Simulation summary

With r2SCAN, we obtain for magnesium indium selenide (MgIn2Se4) [R-3m, No. 166] a high-frequency dielectric constant ε_∞ (r2SCAN) of 6.33.

With a fit to the RPA's screening (on r²SCAN's bands), we obtain for silicon mononitride (SiN) [Cmc2_1, No. 36] a screening parameter of 1.34 Å⁻¹.

Calculations on LiWO3(OH)·H2O [P2_1, No. 4] with r²SCAN+rVV10 yield a density ρ of 4.96 g cm⁻³, a ΔE vs. competing phases of 24 meV per atom and a cohesive energy of 4.90 eV/atom.

With r2SCAN, we obtain for sodium indate (NaInO2) [R-3m, No. 166] a formation energy of -1.88 eV/atom.